Calculations on the (100) surface of SnAl₂Sr₃Ge [Imm2] (10.8 Å film) with hybrid DFT (HSE06) (remark: doubtful: it includes the strain energy of another functional's geometry) yield a surface energy γ of 0.91 J m-2.